Calculated properties

Compound	Case	Functional	Remark	net atomic charge on the attacked La (Bader) [e]	Atoms-in-molecules (AIM) net charge of the leaving oxygen [e]	Bader charge q of the O from the incoming molecule [e]	net atomic charge of the transferred H from Bader analysis [e]
a-LaAlO$_{3}$	reaction La-O + CH3OH → La-OCH3 + H-O of one molecule with one La-O bond, at a typical 2.64 Å La–O bond (attacked La with CN = 7 to O, leaving O bound to 2 Al + 1 La, angles 92° and 113° to the bond), initial state with the molecule next to it	r2SCAN+rVV10	a learned potential made the glass; other bonds change too	2.13	-1.62	-1.23	0.64